DFT results

Task: estimate the scalar-relativistic r2SCAN result for a free pair of neutral rubidium and mercury atoms (lowest-lying state found, unrestricted orbitals).
Answer: mean-square total spin ⟨S²⟩ at a distance of 1.4 Å 0.76, mean-square total spin ⟨S²⟩ at a distance of 1.5 Å 0.76, mean-square total spin ⟨S²⟩ at a distance of 1.6 Å 0.76, mean-square total spin ⟨S²⟩ at a distance of 1.8 Å 0.76, mean-square total spin ⟨S²⟩ at a distance of 2 Å 0.76 and mean-square total spin ⟨S²⟩ at a distance of 2.2 Å 0.75

Task: estimate the scalar-relativistic r2SCAN result for a free pair of neutral silicon and zinc atoms (lowest-lying state found, unrestricted orbitals).
Answer: mean-square total spin ⟨S²⟩ at a distance of 0.5 Å 0.00, mean-square total spin ⟨S²⟩ at a distance of 0.6 Å 0.84, mean-square total spin ⟨S²⟩ at a distance of 0.7 Å 0.26, mean-square total spin ⟨S²⟩ at a distance of 0.8 Å 2.01, mean-square total spin ⟨S²⟩ at a distance of 0.9 Å 2.01 and mean-square total spin ⟨S²⟩ at a distance of 1 Å 2.01

Q: What does scalar-relativistic r2SCAN give for a free pair of neutral strontium and thallium atoms (lowest-lying state found, unrestricted orbitals)?
A: The mean-square total spin ⟨S²⟩ at a distance of 0.8 Å is 0.76, the mean-square total spin ⟨S²⟩ at a distance of 0.9 Å is 0.76, the mean-square total spin ⟨S²⟩ at a distance of 1 Å is 0.76, the mean-square total spin ⟨S²⟩ at a distance of 1.1 Å is 0.76, the mean-square total spin ⟨S²⟩ at a distance of 1.2 Å is 0.76 and the mean-square total spin ⟨S²⟩ at a distance of 1.3 Å is 0.76.

Task: estimate the scalar-relativistic r2SCAN result for a free pair of neutral nitrogen and argon atoms (lowest-lying state found, unrestricted orbitals).
Answer: mean-square total spin ⟨S²⟩ at a distance of 0.1 Å 0.75, mean-square total spin ⟨S²⟩ at a distance of 0.125 Å 0.75, mean-square total spin ⟨S²⟩ at a distance of 0.15 Å 0.75, mean-square total spin ⟨S²⟩ at a distance of 0.2 Å 0.75, mean-square total spin ⟨S²⟩ at a distance of 0.25 Å 0.75 and mean-square total spin ⟨S²⟩ at a distance of 0.3 Å 0.75

Task: estimate the scalar-relativistic r2SCAN result for a free pair of neutral nitrogen and yttrium atoms (lowest-lying state found, unrestricted orbitals).
Answer: mean-square total spin ⟨S²⟩ at a distance of 1 Å 0.06, mean-square total spin ⟨S²⟩ at a distance of 1.1 Å 0.00, mean-square total spin ⟨S²⟩ at a distance of 1.2 Å 0.00, mean-square total spin ⟨S²⟩ at a distance of 1.3 Å 0.00, mean-square total spin ⟨S²⟩ at a distance of 1.4 Å 0.00 and mean-square total spin ⟨S²⟩ at a distance of 1.5 Å 0.00

Task: estimate the scalar-relativistic r2SCAN result for a free pair of neutral manganese and krypton atoms (lowest-lying state found, unrestricted orbitals).
Answer: mean-square total spin ⟨S²⟩ at a distance of 0.6 Å 0.76, mean-square total spin ⟨S²⟩ at a distance of 0.7 Å 0.76, mean-square total spin ⟨S²⟩ at a distance of 0.8 Å 0.76, mean-square total spin ⟨S²⟩ at a distance of 0.9 Å 0.76, mean-square total spin ⟨S²⟩ at a distance of 1 Å 3.76 and mean-square total spin ⟨S²⟩ at a distance of 1.1 Å 3.76

Task: estimate the scalar-relativistic r2SCAN result for an isolated pair of neutral Si and Kr atoms (lowest electronic state found, spin-unrestricted).
Answer: mean-square total spin ⟨S²⟩ at a distance of 1.1 Å 2.02, mean-square total spin ⟨S²⟩ at a distance of 1.2 Å 2.02, mean-square total spin ⟨S²⟩ at a distance of 1.3 Å 2.02, mean-square total spin ⟨S²⟩ at a distance of 1.4 Å 2.02, mean-square total spin ⟨S²⟩ at a distance of 1.5 Å 2.02 and mean-square total spin ⟨S²⟩ at a distance of 1.6 Å 2.02

Task: estimate the scalar-relativistic r2SCAN result for a free pair of neutral magnesium and vanadium atoms (lowest-lying state found, unrestricted orbitals).
Answer: mean-square total spin ⟨S²⟩ at a distance of 1 Å 8.85, mean-square total spin ⟨S²⟩ at a distance of 1.1 Å 8.77, mean-square total spin ⟨S²⟩ at a distance of 1.2 Å 8.77, mean-square total spin ⟨S²⟩ at a distance of 1.3 Å 8.77, mean-square total spin ⟨S²⟩ at a distance of 1.4 Å 8.90 and mean-square total spin ⟨S²⟩ at a distance of 1.5 Å 8.96

Q: What does scalar-relativistic r2SCAN give for a free pair of neutral argon and bromine atoms (lowest-lying state found, unrestricted orbitals)?
A: The mean-square total spin ⟨S²⟩ at a distance of 3 Å is 0.75.

Task: estimate the scalar-relativistic r2SCAN result for a free pair of neutral nickel and thallium atoms (lowest-lying state found, unrestricted orbitals).
Answer: mean-square total spin ⟨S²⟩ at a distance of 1.4 Å 0.76, mean-square total spin ⟨S²⟩ at a distance of 1.5 Å 0.76, mean-square total spin ⟨S²⟩ at a distance of 1.6 Å 0.76, mean-square total spin ⟨S²⟩ at a distance of 1.8 Å 0.76, mean-square total spin ⟨S²⟩ at a distance of 2 Å 0.77 and mean-square total spin ⟨S²⟩ at a distance of 2.2 Å 0.78

Q: What does scalar-relativistic r2SCAN give for a free pair of neutral phosphorus and rhodium atoms (lowest-lying state found, unrestricted orbitals)?
A: The mean-square total spin ⟨S²⟩ at a distance of 1.8 Å is 0.00 and the mean-square total spin ⟨S²⟩ at a distance of 2 Å is 2.01.

Task: estimate the scalar-relativistic r2SCAN result for a free pair of neutral krypton and cesium atoms (lowest-lying state found, unrestricted orbitals).
Answer: mean-square total spin ⟨S²⟩ at a distance of 3.5 Å 0.75 and mean-square total spin ⟨S²⟩ at a distance of 3.75 Å 0.75

Q: What does scalar-relativistic r2SCAN give for a free pair of neutral nickel and technetium atoms (lowest-lying state found, unrestricted orbitals)?
A: The mean-square total spin ⟨S²⟩ at a distance of 0.7 Å is 3.77, the mean-square total spin ⟨S²⟩ at a distance of 0.8 Å is 3.78, the mean-square total spin ⟨S²⟩ at a distance of 0.9 Å is 3.83, the mean-square total spin ⟨S²⟩ at a distance of 1 Å is 3.92, the mean-square total spin ⟨S²⟩ at a distance of 1.1 Å is 0.80 and the mean-square total spin ⟨S²⟩ at a distance of 1.2 Å is 0.80.

Q: What does scalar-relativistic r2SCAN give for an isolated pair of neutral Mo and Os atoms (lowest electronic state found, spin-unrestricted)?
A: The mean-square total spin ⟨S²⟩ at a distance of 0.35 Å is 1.00, the mean-square total spin ⟨S²⟩ at a distance of 0.4 Å is 0.65, the mean-square total spin ⟨S²⟩ at a distance of 0.45 Å is 6.01, the mean-square total spin ⟨S²⟩ at a distance of 0.5 Å is 6.00, the mean-square total spin ⟨S²⟩ at a distance of 0.6 Å is 6.00 and the mean-square total spin ⟨S²⟩ at a distance of 0.7 Å is 6.00.

Q: What does scalar-relativistic r2SCAN give for an isolated pair of neutral Si and Xe atoms (lowest electronic state found, spin-unrestricted)?
A: The mean-square total spin ⟨S²⟩ at a distance of 0.25 Å is 2.00, the mean-square total spin ⟨S²⟩ at a distance of 0.3 Å is 2.00, the mean-square total spin ⟨S²⟩ at a distance of 0.35 Å is 2.01, the mean-square total spin ⟨S²⟩ at a distance of 0.4 Å is 2.00, the mean-square total spin ⟨S²⟩ at a distance of 0.45 Å is 2.01 and the mean-square total spin ⟨S²⟩ at a distance of 0.5 Å is 6.01.

Q: What does scalar-relativistic r2SCAN give for a free pair of neutral xenon and osmium atoms (lowest-lying state found, unrestricted orbitals)?
A: The mean-square total spin ⟨S²⟩ at a distance of 0.9 Å is 0.00, the mean-square total spin ⟨S²⟩ at a distance of 1 Å is 0.00, the mean-square total spin ⟨S²⟩ at a distance of 1.1 Å is 0.00, the mean-square total spin ⟨S²⟩ at a distance of 1.2 Å is 2.01, the mean-square total spin ⟨S²⟩ at a distance of 1.3 Å is 2.01 and the mean-square total spin ⟨S²⟩ at a distance of 1.4 Å is 2.01.

Q: What does scalar-relativistic r2SCAN give for a free pair of neutral vanadium and arsenic atoms (lowest-lying state found, unrestricted orbitals)?
A: The mean-square total spin ⟨S²⟩ at a distance of 1.2 Å is 6.03, the mean-square total spin ⟨S²⟩ at a distance of 1.3 Å is 6.03, the mean-square total spin ⟨S²⟩ at a distance of 1.4 Å is 6.04, the mean-square total spin ⟨S²⟩ at a distance of 1.5 Å is 6.05, the mean-square total spin ⟨S²⟩ at a distance of 1.6 Å is 2.04 and the mean-square total spin ⟨S²⟩ at a distance of 1.8 Å is 2.12.

Q: What does scalar-relativistic r2SCAN give for a free pair of neutral boron and thallium atoms (lowest-lying state found, unrestricted orbitals)?
A: The mean-square total spin ⟨S²⟩ at a distance of 1.8 Å is 2.01 and the mean-square total spin ⟨S²⟩ at a distance of 2 Å is 2.02.

Q: What does scalar-relativistic r2SCAN give for a free pair of neutral lithium and manganese atoms (lowest-lying state found, unrestricted orbitals)?
A: The mean-square total spin ⟨S²⟩ at a distance of 0.7 Å is 1.00, the mean-square total spin ⟨S²⟩ at a distance of 0.8 Å is 1.00, the mean-square total spin ⟨S²⟩ at a distance of 0.9 Å is 1.00, the mean-square total spin ⟨S²⟩ at a distance of 1 Å is 2.08, the mean-square total spin ⟨S²⟩ at a distance of 1.1 Å is 2.21 and the mean-square total spin ⟨S²⟩ at a distance of 1.2 Å is 2.43.

Q: What does scalar-relativistic r2SCAN give for a free pair of neutral boron and hafnium atoms (lowest-lying state found, unrestricted orbitals)?
A: The mean-square total spin ⟨S²⟩ at a distance of 0.45 Å is 0.75, the mean-square total spin ⟨S²⟩ at a distance of 0.5 Å is 0.76, the mean-square total spin ⟨S²⟩ at a distance of 0.6 Å is 0.76, the mean-square total spin ⟨S²⟩ at a distance of 0.7 Å is 0.76, the mean-square total spin ⟨S²⟩ at a distance of 0.8 Å is 0.76 and the mean-square total spin ⟨S²⟩ at a distance of 0.9 Å is 0.76.

Task: estimate the scalar-relativistic r2SCAN result for a free pair of neutral lithium and beryllium atoms (lowest-lying state found, unrestricted orbitals).
Answer: mean-square total spin ⟨S²⟩ at a distance of 0.05 Å 3.76, mean-square total spin ⟨S²⟩ at a distance of 0.07 Å 3.76, mean-square total spin ⟨S²⟩ at a distance of 0.1 Å 3.76, mean-square total spin ⟨S²⟩ at a distance of 0.125 Å 0.76, mean-square total spin ⟨S²⟩ at a distance of 0.15 Å 0.76 and mean-square total spin ⟨S²⟩ at a distance of 0.2 Å 0.76

Task: estimate the scalar-relativistic r2SCAN result for a free pair of neutral tellurium and barium atoms (lowest-lying state found, unrestricted orbitals).
Answer: mean-square total spin ⟨S²⟩ at a distance of 1.4 Å 2.01, mean-square total spin ⟨S²⟩ at a distance of 1.5 Å 2.00, mean-square total spin ⟨S²⟩ at a distance of 1.6 Å 2.00, mean-square total spin ⟨S²⟩ at a distance of 1.8 Å 2.00, mean-square total spin ⟨S²⟩ at a distance of 2 Å 0.00 and mean-square total spin ⟨S²⟩ at a distance of 2.2 Å 0.00

Task: estimate the scalar-relativistic r2SCAN result for a free pair of neutral zirconium and palladium atoms (lowest-lying state found, unrestricted orbitals).
Answer: mean-square total spin ⟨S²⟩ at a distance of 1.3 Å 2.01, mean-square total spin ⟨S²⟩ at a distance of 1.4 Å 2.01, mean-square total spin ⟨S²⟩ at a distance of 1.5 Å 2.01, mean-square total spin ⟨S²⟩ at a distance of 1.6 Å 2.01, mean-square total spin ⟨S²⟩ at a distance of 1.8 Å 2.02 and mean-square total spin ⟨S²⟩ at a distance of 2 Å 2.02

Q: What does scalar-relativistic r2SCAN give for an isolated pair of neutral Cl and Ge atoms (lowest electronic state found, spin-unrestricted)?
A: The mean-square total spin ⟨S²⟩ at a distance of 1.1 Å is 0.76, the mean-square total spin ⟨S²⟩ at a distance of 1.2 Å is 0.76, the mean-square total spin ⟨S²⟩ at a distance of 1.3 Å is 0.76, the mean-square total spin ⟨S²⟩ at a distance of 1.4 Å is 0.76, the mean-square total spin ⟨S²⟩ at a distance of 1.5 Å is 0.76 and the mean-square total spin ⟨S²⟩ at a distance of 1.6 Å is 0.76.

Task: estimate the scalar-relativistic r2SCAN result for a free pair of neutral selenium and antimony atoms (lowest-lying state found, unrestricted orbitals).
Answer: mean-square total spin ⟨S²⟩ at a distance of 0.7 Å 3.76, mean-square total spin ⟨S²⟩ at a distance of 0.8 Å 0.77, mean-square total spin ⟨S²⟩ at a distance of 0.9 Å 0.76, mean-square total spin ⟨S²⟩ at a distance of 1 Å 0.76, mean-square total spin ⟨S²⟩ at a distance of 1.1 Å 0.76 and mean-square total spin ⟨S²⟩ at a distance of 1.2 Å 0.76

Q: What does scalar-relativistic r2SCAN give for a free pair of neutral argon and iodine atoms (lowest-lying state found, unrestricted orbitals)?
A: The mean-square total spin ⟨S²⟩ at a distance of 0.25 Å is 1.52, the mean-square total spin ⟨S²⟩ at a distance of 0.3 Å is 3.75, the mean-square total spin ⟨S²⟩ at a distance of 0.35 Å is 3.75, the mean-square total spin ⟨S²⟩ at a distance of 0.4 Å is 0.76, the mean-square total spin ⟨S²⟩ at a distance of 0.45 Å is 0.76 and the mean-square total spin ⟨S²⟩ at a distance of 0.5 Å is 3.76.

Task: estimate the scalar-relativistic r2SCAN result for a free pair of neutral lithium and argon atoms (lowest-lying state found, unrestricted orbitals).
Answer: mean-square total spin ⟨S²⟩ at a distance of 1.2 Å 0.75, mean-square total spin ⟨S²⟩ at a distance of 1.3 Å 0.75, mean-square total spin ⟨S²⟩ at a distance of 1.4 Å 0.75, mean-square total spin ⟨S²⟩ at a distance of 1.5 Å 0.75, mean-square total spin ⟨S²⟩ at a distance of 1.6 Å 0.75 and mean-square total spin ⟨S²⟩ at a distance of 1.8 Å 0.75

Task: estimate the scalar-relativistic r2SCAN result for an isolated pair of neutral Rh and In atoms (lowest electronic state found, spin-unrestricted).
Answer: mean-square total spin ⟨S²⟩ at a distance of 1.4 Å 0.00, mean-square total spin ⟨S²⟩ at a distance of 1.5 Å 0.00, mean-square total spin ⟨S²⟩ at a distance of 1.6 Å 0.00, mean-square total spin ⟨S²⟩ at a distance of 1.8 Å 0.00, mean-square total spin ⟨S²⟩ at a distance of 2 Å 0.35 and mean-square total spin ⟨S²⟩ at a distance of 2.2 Å 2.02

Task: estimate the scalar-relativistic r2SCAN result for a free pair of neutral strontium and cadmium atoms (lowest-lying state found, unrestricted orbitals).
Answer: mean-square total spin ⟨S²⟩ at a distance of 3.5 Å 0.00

Q: What does scalar-relativistic r2SCAN give for an isolated pair of neutral Ag and W atoms (lowest electronic state found, spin-unrestricted)?
A: The mean-square total spin ⟨S²⟩ at a distance of 1.5 Å is 8.77, the mean-square total spin ⟨S²⟩ at a distance of 1.6 Å is 8.77, the mean-square total spin ⟨S²⟩ at a distance of 1.8 Å is 8.77, the mean-square total spin ⟨S²⟩ at a distance of 2 Å is 8.77, the mean-square total spin ⟨S²⟩ at a distance of 2.2 Å is 8.78 and the mean-square total spin ⟨S²⟩ at a distance of 2.4 Å is 8.81.

Task: estimate the scalar-relativistic r2SCAN result for a free pair of neutral phosphorus and iodine atoms (lowest-lying state found, unrestricted orbitals).
Answer: mean-square total spin ⟨S²⟩ at a distance of 0.6 Å 2.01, mean-square total spin ⟨S²⟩ at a distance of 0.7 Å 2.01, mean-square total spin ⟨S²⟩ at a distance of 0.8 Å 2.01, mean-square total spin ⟨S²⟩ at a distance of 0.9 Å 2.01, mean-square total spin ⟨S²⟩ at a distance of 1 Å 2.01 and mean-square total spin ⟨S²⟩ at a distance of 1.1 Å 2.01

Q: What does scalar-relativistic r2SCAN give for an isolated pair of neutral Tc and I atoms (lowest electronic state found, spin-unrestricted)?
A: The mean-square total spin ⟨S²⟩ at a distance of 0.35 Å is 0.00, the mean-square total spin ⟨S²⟩ at a distance of 0.4 Å is 6.01, the mean-square total spin ⟨S²⟩ at a distance of 0.45 Å is 6.01, the mean-square total spin ⟨S²⟩ at a distance of 0.5 Å is 6.01, the mean-square total spin ⟨S²⟩ at a distance of 0.6 Å is 2.01 and the mean-square total spin ⟨S²⟩ at a distance of 0.7 Å is 2.02.